Simulation summary

At the r2SCAN+rVV10 level, Ta4S9Cl8 in I4mm shows an E_hull of 21 meV per atom, an atomisation energy per atom of 4.58 eV atom⁻¹, a ρ_calc of 4.10 g cm⁻³ and a heat of formation with spin-orbit effects included of -1.173 eV atom⁻¹.
At the DFT (r2SCAN) level, HfCo2Zn in Fm-3m shows an unscreened plasma energy of the conduction electrons of 3.40 eV, a lowest plasmon frequency of 16.20 eV, an opaque-surface solar absorptance α_sol of 44 %, a T_lum (film thickness 10 nm) of 23 % and an average interband dielectric loss factor ε″ over the 800–2500 nm band of 33.
According to DFT (r2SCAN), GaCmO3 in Pnma has a mean atoms-in-molecules (AIM) basin volume for Ga of 6.8 Å^3, a ⟨V_Bader⟩(Cm) of 16.1 Å^3 and a mean atoms-in-molecules (AIM) basin volume for O of 11.6 Å^3.
At the r2SCAN+rVV10 level, RbKRuCl6 in P312 shows a first-neighbor distance r(Ru–Cl) of 2.34 angstrom, a first-neighbor distance r(K–Cl) of 3.06 angstrom and a first-neighbor distance r(Rb–Cl) of 3.25 angstrom.
According to DFT (r2SCAN), RhZn4 in I4/m (remark: metallic, and in good metals electrons carry most of the heat) has a B/G ratio of 3.01, a longitudinal speed of sound of 4.65 km s⁻¹, a shear sound velocity of 2.23 km s⁻¹, an average sound velocity of 2.51 km s⁻¹, a T_Debye of 313 K and a minimum lattice thermal conductivity κ_min of 0.89 W m-1 K-1.
According to DFT (r2SCAN), CaIn4 in C2/m has a Ca-site V_zz of 1.18 ×10²¹ V/m², a Ca-site field-gradient asymmetry parameter of 0.61, a Ca NQCC (absolute value) of 1.17 MHz and a highest nuclear quadrupole resonance frequency of calcium of 0.240 MHz.
According to r2SCAN+U shifted to the HSE06 gap, Mg2TiTa2O8 in C2/c has a refractive index in the long-wavelength limit of 2.17, a clamped-ion dielectric permittivity ε(∞) of 4.70, a real part of the complex refractive index at 589 nm of 2.03, a long-wavelength Δn of 0.036, a birefringence at 589 nm of 0.415 and a direct optical absorption onset E_onset at 1 μm⁻¹ of 1.50 eV.
At the r2SCAN+rVV10 level, WMoSe3S in P3m1 shows a sulfur 3p occupation number per atom of 4.3 and an occupied S 3p band centre relative to the VBM of -4.38 eV.
At the hybrid DFT (HSE06) level, TlCr(SO4)2 in C2/m shows a computed energy gap of 4.9 eV.
According to DFT (r2SCAN), Mn2RhSi in I-4m2 has a mean atoms-in-molecules (AIM) basin volume for Mn of 10.8 Å^3, a mean atoms-in-molecules (AIM) basin volume for Rh of 17.0 Å^3 and a mean atoms-in-molecules (AIM) basin volume for Si of 14.2 Å^3.
According to DFT (r2SCAN), Tl4CdF6 in R-3c has a mean atoms-in-molecules (AIM) basin volume for Tl of 28.4 Å^3, a mean atoms-in-molecules (AIM) basin volume for Cd of 13.4 Å^3 and a mean atoms-in-molecules (AIM) basin volume for F of 14.7 Å^3.
According to r2SCAN+rVV10, Cu2PtBr6 in R-3 has a valence-band hole effective mass within the ab plane of 2.2 m0 and an effective mass of holes in the c direction of 23 m0.
According to DFT (r2SCAN), CuZn13 in C2/m has a C44 of 22.8 GPa, a C55 of 29.2 GPa, a C66 of 18.8 GPa, a C15 of 0.6 GPa, a C25 of -1.5 GPa and a C35 of 12.2 GPa.
At the r2SCAN+rVV10 level, KReH2Br8 in P-1 shows a μ_Re of 1.38 μB.
According to DFT (r2SCAN), TaIrGa in P-62m has a plasma energy ħω_p of 3.19 eV, a r.m.s. Fermi speed of 4.17 ×10⁵ m/s, a ρ·λ of 21.2 ×10⁻¹⁶ Ω m², a smallest intraband plasma frequency of 2.28 eV, a max. plasma freq. of 4.49 eV and a resistivity scaling figure of merit ρλ for the best axis of 11.6 ×10⁻¹⁶ Ω m².
At the DFT (r2SCAN) level, Cs2SrPuO6 in Fm-3m shows an enthalpy of formation of -2.3 eV atom⁻¹.